Computed values

Formula	Space group	Theory	DOS near EF (about ±0.2 eV) [states/eV per atom]	Drude plasma energy ħω_p averaged over directions [eV]	Unscreened plasma energy in the basal plane [eV]	Free-carrier plasma energy in the c direction [eV]	Product of resistivity and electron mean free path, averaged over directions [10⁻¹⁶ Ω m²]	Resistivity–mean free path product in the basal plane [10⁻¹⁶ Ω m²]
Al2N	I41/amd	GGA-PBEsol	0.384	5.742	6.437	4.003	9.715	7.663